Simulation summary

compound, symmetry, system, functional, remark, result
InAl5As3P3, P3m1, -1.5% strain applied along the [11-20] axis, DFT (PBEsol), -, m_h* (harmonic average over directions) 0.276 m₀; energy relative to the unstrained structure 1.732 meV/atom; axial stress under uniaxial loading (tensile positive) -1.642 GPa
Na2AgTlF6, R3, at a pressure of 2.5 GPa, GLLB-SC, doubtful, m_h* (harmonic average over directions) 5.613 m₀
LaAuSnS3, Cmcm, -, DFT (PBEsol), -, m_h* (harmonic average over directions) 0.541 m₀
CsO3Cl, R3m, -, AM05, -, m_h* (harmonic average over directions) 2.801 m₀
CsNaTlBi, R3m, -, MGGAC, -, m_h* (harmonic average over directions) 0.448 m₀
Al2TeS4, C2/m, "[010], [100] shear strain component = +1.5%", rMS-RPBEl, -, m_h* (harmonic average over directions) 1.039 m₀
Cd2Be3O5, I-4m2, -, DFT (PBEsol), doubtful, m_h* (harmonic average over directions) 0.698 m₀
C10H12As2O4, P-1, -, r2SCAN+D3(BJ), doubtful, m_h* (harmonic average over directions) 3.783 m₀
MgSnO3, P4mm, -, DFT-LDA, doubtful, m_h* (harmonic average over directions) 1.253 m₀
CH7N7O4, Pc, -, r2SCAN+D3(BJ), doubtful, m_h* (harmonic average over directions) 4.683 m₀
Cd2Zn2Se3Te, C2, -, r2SCAN+D3(BJ), -, m_h* (harmonic average over directions) 0.249 m₀
RbPbI3, R-3c, -, DFT (PBEsol), -, m_h* (harmonic average over directions) 0.224 m₀
Pb4SnSTe4, I4mm, -, r2SCAN meta-GGA, -, m_h* (harmonic average over directions) 0.210 m₀
Zn4S2SeTe, Ama2, -, AK13, -, m_h* (harmonic average over directions) 0.405 m₀
SrLa2Te2F4, I4/mmm, -1% strain applied along the [001] axis, DFT (PBEsol), -, m_h* (harmonic average over directions) 0.412 m₀; energy relative to the unstrained structure 0.555 meV/atom; axial stress under uniaxial loading (tensile positive) -0.752 GPa
Cs2Rb2AgAuP2, C2, "[010], [100] shear strain component = +1.2%", DFT (PBEsol), -, m_h* (harmonic average over directions) 1.810 m₀; energy relative to the unstrained structure 0.047 meV/atom; shear stress 0.039 GPa